Simulation summary

With BLYP, we obtain for orthorhombic Hg7S3Te4 (Imm2) (remark: doubtful: it includes the strain energy of another functional's geometry) a formation energy per atom of -0.22 eV/atom.
Calculations on monoclinic In2ZnZrN4 (Pm) with DFT-PBEsol yield a formation energy per atom of -0.42 eV/atom.
Calculations on tetragonal Ti2GaSb3 (P-4m2) with hybrid DFT (HSE06) (remark: doubtful: it includes the strain energy of another functional's geometry) yield a formation energy per atom of -0.44 eV/atom.
With MS1, we obtain for trigonal TiAs2O6F2 (P-3) (remark: doubtful: it includes the strain energy of another functional's geometry) a formation energy per atom of -1.95 eV/atom.